Task: estimate the result of a mean-field microkinetic model on rev-vdW-DF2 (worse than guessing on published processes) for thermal ALD of NiSi on Ni/Si-terminated NiSi(111) from Ni(EtCp)2, then SiH4 (doses: 10 Pa for 2 s then 100 Pa for 10 s, with 5 s purges) (remark: this model missed its lab check; growth from the precursor alone may be false; the model has no sink for the precursor's carbon, so any that stays limits growth; self-limited growth, off the film's composition, with solid SiC favoured; the amount may depend on the film's assumed reach).
Answer: net Ni deposition per ALD cycle at 200 °C 8.0 atoms/nm² and net Si deposition per ALD cycle at 200 °C 16 atoms/nm²

Q: What does HSE06 give for defect complex of an oxygen vacancy and an added nitrogen atom near the a-ZrO$_2$/a-Al$_2$O$_3$ heterointerface (distance from interface 1 into the amorphous Al$_2$O$_3$: 0.1 Å) (remark: one site in one model)?
A: The net spin magnetic moment in charge state +4 is 1 Bohr magnetons, the shortest interatomic distance from the N atom to a bonded neighbour, O, charge state +4 is 1.287 Å, the IAO atomic charge of N for the defect in charge state +4 is 0.10 e and the Hirshfeld spin population of the most spin-polarized atom, N, charge state +4 is 0.48 Bohr magnetons.

Task: estimate the HSE06 result for interstitial C in Al8SbAs7 (space group F-43m) (an ordered alloy).
Answer: minimum C–As interatomic distance in charge state +1 1.84 Å, minimum C–As interatomic distance in charge state 0 1.85 Å, minimum C–As interatomic distance in charge state -1 1.93 Å and minimum C–Al interatomic distance in charge state -2 1.93 Å

Task: estimate the RPBE on r²SCAN+rVV10 geometries result for a short-circuited Pt(111)/Hf$_{0.5}$Zr$_{0.5}$O$_2$(111)/Pt(111) capacitor with the film in the ferroelectric Pca2_1 phase (6 cation planes thick, ordered alloy, fcc Pt strained to fit the film, abrupt single-domain model, polarization counted from cubic fluorite, with 1 O removed for each outermost cation at its top interface, polarized away from the top interface) (remark: not checked against measurements; an electrode reconstructed in the reference capacitor; includes any change in the interface's reconstruction).
Answer: uncorrected oxygen removal energy at the stoichiometric interface with respect to O$_2$ at 0 K 2.54 eV per O removed

Task: estimate the HSE06 result for a tungsten-on-indium substitution in InGaZnO$_4$ (IGZO) (space group P2/m) (Ga and Zn ordered in rows, charge +1, spin 1, on the In site with 6 O at a mean 2.19 Å, about C2h symmetry, nucleus: W with 6 O at 2.02 to 2.13 Å, part of the defect and with the most spin) (remark: sensitive to the k-mesh).
Answer: local spin population from Voronoi analysis 1.537 electrons, s-orbital spin population in the atom's PAW sphere 0.113 electrons, p-projected spin magnetization within the atom's PAW sphere 0.004 electrons, atomic d spin population ρ$_d$ (PAW sphere) 1.454 electrons and f-electron spin density integrated over the atomic PAW sphere 0.001 electrons

Task: estimate the rev-vdW-DF2 result for the band of the C-C stretch of CH bonded to two C (mixed with the bend of CH bonded to two C; the 2nd highest in wavenumber of 3 such; one mode per cell) at the reacting site after the step O-H* + SiPh(OMe)3 → O-SiPh(OMe)2* + MeOH on α-Al$_2$O$_3$(0001) (hydroxylated, bridging OH: 15.3 nm⁻²) (A$_{cell}$ = 1.4 nm²) (remark: such values missed their lab check in r2SCAN+rVV10; the product may have lower forms).
Answer: band position (harmonic approximation) 1295 1/cm

Q: What does r²SCAN on r²SCAN+rVV10 geometries give for an N atom (bonded to 2 C and Ti) of intact adsorbed Ti(NMe2)4 on bare β-Si3N4(0001) (coverage 0.67 per nm²) (remark: the surface is metastable, as it has a lower form; at best metastable, as a reacted form is lower; less sure, as electrons probably drifted into a level that the hole pulls down)?
A: The Bader charge on core-ionised N, counting the hole's positive charge is -1.18 e and the change in adsorbate Bader electron population from the ground state to the core-hole state (overestimates electron transfer) is 0.34.

Q: What does r²SCAN give for oxygen-deficient ZrO$_2$ in the antipolar Pbca phase, with 1.56% of oxygen sites empty and no charge compensation (lattice-matched to the (001) plane of the polar phase at -2% biaxial strain, in its own lowest-energy orientation, Zr$_{32}$O$_{63}$ supercell) (remark: not checked against measurements)?
A: The shortest edge length of the pseudo-cubic unit cell is 4.971 Å, the b$_{pc}$ (a$_{pc}$ ≤ b$_{pc}$ ≤ c$_{pc}$) is 5.178 Å and the length of the longest pseudocubic cell edge is 5.273 Å.